Calculated properties

Within r2SCAN+D3(BJ), a 2D sheet of WMoS4 (Cmm2) (2-layer stack) is found to have a cleavage energy of 0.44 J/m2. Hf2Nb2CN2(010) (Imm2) (11.2 Å thick) was studied in r2SCAN+SOC, where its electronic density of states near the Fermi level (within about 0.2 eV) equals 0.426 states/eV per atom. A neutral O vacancy (next to 6 La) in La3Y2LuO9 (P3m1) (45-atom cell) was studied in r2SCAN, where its average outward displacement of the defect's nearest neighbors equals 0.070 Å and its maximum host-atom displacement equals 0.075 Å. Neutral H_{i} in RbLiTe (P4/nmm) (supercell size: 48 atoms) was studied in HISS, where its computed widest gap in the density of states around EF equals 2.042 eV, its computed energy gap between occupied and unoccupied states equals 1.367 eV, its net magnetic moment of the simulation cell (spin only) equals 1 Bohr magnetons and its highest spin moment of any atom equals 0.721 Bohr magnetons. Neutral H_{i} in Cs2NaYCl6 (Fm-3m) (30-atom supercell, referenced to the pure elements) was studied in LDA (remark: doubtful: it includes the strain energy of another functional's geometry), where its formation energy equals 2.49 eV. Neutral V_{P} (site 1 of 5) in InGa6P5As2 (R3m) (42-atom supercell, referenced to the pure elements) was studied in PBEsol, where its formation energy equals 3.41 eV. Neutral V_{Ni} in Ru2NiCuAl2 (P4mm) (24-atom supercell, referenced to the pure elements) was studied in r2SCAN, where its formation energy equals 1.25 eV. A 2D sheet of Hf4ZrS10 (C2/m) (1-layer) was studied in r2SCAN+D3(BJ), where its electron affinity (EA) equals 5.14 eV. Within r2SCAN+D3(BJ), tetragonal YNbO4(001) (10.9 Å thick) is found to have an ionization potential (IP) of 7.57 eV. PtCu2(10-10) (P-3m1) (4.6 Å thick) was studied in PBEsol, where its computed E_gap equals 0.00 eV. Within SOGGA, Zn5SSe2Te2(010) (Cm) (8.2 Å thick) is found to have an electron affinity (EA) of 3.62 eV. CaRhGa3(100) (I4mm) (12.6 Å thick) was studied in OFR2 (remark: doubtful: the cell's symmetry or starting geometry may have kept it from a lower structure), where its electronic density of states near the Fermi level (within about 0.2 eV) equals 0.529 states/eV per atom. Within r2SCAN, Zr_{Ta} (11-fold site) in Ta5Cu4Ge4 (P-1) (substituted fraction x = 1/10) is found to have a ΔE_sub of -1.02 eV. Within r2SCAN+D3(BJ), a 2D sheet of HfTaS2Se2 (Cm) (2-layer stack) is found to have an electronic density of states near the Fermi level (within about 0.2 eV) of 0.370 states/eV per atom. TiPdNiAu (I-4m2) was studied in PET-OMat-S (machine-learned potential), where its formation energy equals -0.46 eV/atom. The (100) surface of V9Ir (C2/m) (12.0 Å film) was studied in r2SCAN, where its electronic density of states near the Fermi level (within about 0.2 eV) equals 1.269 states/eV per atom.